Simulation summary

Ge on Ga's site next to O on N's site in wurtzite GaN (P63mc) (charge 0, Cs symmetry, local vibrational mode: the only one, in a phonon gap) was studied in r2SCAN meta-GGA (remark: its lab check passed, but had no case like this), where its ν_harm equals 355 1/cm and its harmonic vibrational frequency with ¹⁸O substituted for ¹⁶O at the defect O atom equals 352 1/cm.
Within r2SCAN meta-GGA, the F_{i}-H_{i} complex in calcium fluoride (Fm-3m) (lowest-energy structure taken separately for each charge) (remark: one charge would lose its carrier to a band; not checked against measurements) is found to have a donor level (0/+) above E_v of -0.28 eV, a ∂(ε(+1/0) − E_VBM)/∂P of -26 meV/GPa and a shift per unit pressure of the (+1/0) trap depth measured from the conduction band edge, E_C − E_T of 93 meV/GPa.
Within scalar-relativistic MP2, an isolated pair of neutral Sc and Se atoms (lowest electronic state found, relative to the separate atoms) (remark: not checked against measurements) is found to have a two-body interaction energy at 1.3 Å separation of 32.34 eV, a two-body interaction energy at 1.4 Å separation of 20.91 eV, a two-body interaction energy at 1.5 Å separation of 12.57 eV, a two-body interaction energy at 1.6 Å separation of 6.499 eV, a two-body interaction energy at 1.8 Å separation of -0.501 eV and a two-body interaction energy at 2 Å separation of -3.445 eV.
An In atom (neighbours O at 2.16, 2.23, 2.26, 2.27 and 2.29 Å; H at 1.80 Å; nearest metal Ga at 3.17 Å; 1.8 Å from the defect) at an O vacancy holding one H (charge -1; as H on metal; the missing O was bonded to 3 In; nearest metals In at 1.6 Å, In at 2.1 Å, In at 2.2 Å, Ga at 2.9 Å and Ga at 3.5 Å) in amorphous InGaZnO4 (cooled at 3 K/ps) was studied in LAK on r2SCAN geometries (remark: such values missed their lab check, which had only other elements; a learned potential made the glass; metals trap two of the electrons, and in HSE06 such forms are almost never as stable as charge +1; the sign means little, as η is near 1), where its ¹¹⁵In C_Q equals -169 MHz and its η (EFG) equals 0.95.